Mg₅AuGa₂ in Pbam
functional: r²SCAN
volume-normalised absorption cross-section of a small spherical particle in water over 400–700 nm: 8.3 μm²/μm³
volume-normalised absorption cross-section of a small spherical particle in water over 700–1350 nm: 2.2 μm²/μm³

Hf3MoAl8 in R3m
functional: r²SCAN
E_f: -0.39 eV per atom

LiVSeS in P63mc
functional: r²SCAN
ΔE_hull: 55 meV/atom
crystal binding energy relative to isolated atoms: 4.15 eV per atom
calculated density: 4.29 g/cm3

Sc₈FeGa₃ in P6₃mc
functional: r²SCAN
magnetic moment on the iron atom: -1.53 μB

BaNb2V2O11 in R-3m
functional: HSE
calculated minimum direct band gap: 3.58 eV
calculated E_gap with SO coupling: 3.54 eV

MgNi₂RuC in P4/mmm
functional: r²SCAN
average volume of magnesium atoms by Bader partitioning: 5.3 Å³
average volume of nickel atoms by Bader partitioning: 13.0 Å³
average volume of ruthenium atoms by Bader partitioning: 18.4 Å³
average volume of carbon atoms by Bader partitioning: 8.0 Å³

V2MoNi in P4/mmm
functional: r²SCAN
d_NN(V–Mo): 2.58 Å
d_NN(V–Ni): 2.58 Å

beryllium perrhenate (BeRe₂O₈) in P3̄m1
functional: r²SCAN+rVV10
number of electrons in occupied 5d states per Re atom: 3.9
DOS-weighted average of E − E_VBM over occupied Re 5d states: -4.48 eV
number of electrons in occupied 2p states per O atom: 4.7
DOS-weighted average of E − E_VBM over occupied O 2p states: -2.33 eV